- Zn3Hg2O5 (space group R3m, rhombohedral): PBE+D3(BJ) (remark: doubtful: it includes the strain energy of another functional's geometry) E_form -0.9 eV per atom
- TiHfSnPbO6 (space group F-43m, cubic): SCAN electron effective mass m* 0.27 m₀
- AlGaNAs (space group P3m1, trigonal), biaxial ε_∥ = -1%, (0001) plane: PBE DOS near E_F (about ±0.4 eV) 0.117 states/eV per atom, strain-induced change in total energy 1.836 meV/atom, mean in-plane normal stress in the tension-positive convention -1.756 GPa
- Al2NbRu3 (space group P4/mmm): BLYP DOS near E_F (about ±0.2 eV) 0.391 states/eV per atom
- WVS4 (space group P21/c, monoclinic), at 5 GPa: r2SCAN DOS near E_F (about ±0.4 eV) 0.464 states/eV per atom, spin polarization near E_F 69.77 %, largest local magnetic moment (spin contribution) 2.001 μ_B
- LaYScAlO6 (space group R3), +0.8% biaxial strain in the (10-10) plane: r2SCAN strain-induced change in total energy 1.306 meV/atom, mean in-plane normal stress in the tension-positive convention 2.474 GPa
- Sb2Se3 (space group Pnma, orthorhombic), uniaxial strain ∥ [010]: +1.5%: PBE+D3(BJ) (remark: doubtful) electron effective mass m* 0.16 m₀ [expt.: unstrained Sb2Se3 (Pnma): electron mass 2.2 m_e]
- KAl2Ga (space group F-43m): PBEsol crystal density 3.166 g/cm³, mean nearest-neighbor separation 3.027 Å, cell parameter a 6.990 Å, mean distance d_avg of the 8 nearest atoms from the Al site 3.027 Å
- SnSi3 (space group R3m, rhombohedral): PBE atomic volume 24 Å^3/atom
- Hf2Ti2VN5 (space group Imm2): LDA DOS near E_F (about ±0.2 eV) 0.519 states/eV per atom
- Li2TiSiO5 (space group P4/nmm), -0.75% biaxial strain in the (001) plane: PBEsol ε_zz (z normal to the (001) plane) 1.049 %
- Hf4S5Se3 (space group P3m1, trigonal): LDA (remark: doubtful: it includes the strain energy of another functional's geometry) E_form -1.6 eV per atom
- SnTa (space group P63/mmc, hexagonal): rev-vdW-DF2 lowest zone-centre optic mode frequency (negative when imaginary) -43.17 cm^-1
- SbAs (space group R3m, rhombohedral): PBE (remark: doubtful) DOS near E_F (about ±0.2 eV) 0.070 states/eV per atom
- GaInS2, nanosheet, +1.5% in-plane biaxial strain: HSE06@PBE (remark: doubtful) ionization potential (IP) 6.9 eV
- Sn2NiCu2Ag3 (space group Amm2, orthorhombic), (010) plane strained biaxially by -2.25%, remaining dimensions unchanged: r2SCAN DOS near E_F (about ±0.2 eV) 0.376 states/eV per atom